First-principles data

According to WC, Hf2WSb in P4/mmm has a mean density of states in a window of roughly ±0.2 eV centred on E_F of 0.714 states/eV per atom and an average Fermi velocity of 4.165 10⁵ m/s.
According to DFT (r2SCAN), BaSrYAsO6 in F-43m has a crystal density of 6.013 g/cc, a ⟨d_NN⟩ of 2.090 Å, a lattice parameter a of 8.121 Å and a mean distance d_avg of the 6 nearest atoms from the Y site of 2.212 Å.